Formula	Symmetry	Case	Functional	Remark	γ_surf [J/m^2]
AgWO3(221) surface	No. 221	-	r²SCAN	-	1.16
TaSe3 (tantalum triselenide)	No. 11	(10-2)-oriented surface	r2SCAN+D4	-	0.21
LiPd2ScTe2(110) surface	No. 115	-	r2SCAN+rVV10	-	0.93
DyUO4(331) surface	No. 227	-	r²SCAN	may be polar	1.14
Bi3GaMo2O12(001) surface	No. 81	-	r²SCAN	-	0.15
orthorhombic CoTe2	Pnnm	(101) surface	r²SCAN	-	0.39
RbHf4Ta2N9(010) surface	No. 65	-	r²SCAN	-	0.72
HfZr2N3	I4/mmm	(110) surface	r2SCAN+rVV10	-	1.89
ReCoB(112) surface	No. 62	spin-unpolarized	r²SCAN	-	2.88
Ti3NbGaGe7(010) surface	No. 5	-	r²SCAN	-	1.41
CdThSe3(021) surface	No. 63	-	r2SCAN+rVV10	-	0.70
Fe2Rh3Al	P-3m1	(0001) surface	r²SCAN	-	2.29
AgCuGaBS4(120) surface	No. 17	-	r2SCAN+rVV10	-	0.56
ScInAl2O6	P-3m1	(10-10) surface	r²SCAN	-	1.52
Sc2AsS(110) surface	No. 129	-	r²SCAN	-	0.63
Co3RuAl4(310) surface	No. 229	spin-unpolarized	r²SCAN	-	2.98